First-principles data

Calculations on the reaction Si-O + H2 → Si-H + H-O of one molecule with one Si-O bond in SiO2 (amorphous) (attack on the Si of an SiO4 unit at one 1.65 Å bond chosen for a low saddle point, leaving O shared by 2 Si with a bridging angle of 157°) with r2SCAN+rVV10 (remark: barely checked against measurements; a learned potential made the glass; probably about 0.2 eV too low, to judge by coupled cluster on molecules) yield a transition-state energy relative to the gas-phase molecule and pristine glass of 1.96 eV and a transition-state energy above the molecule's lowest state beside the bond of 1.89 eV.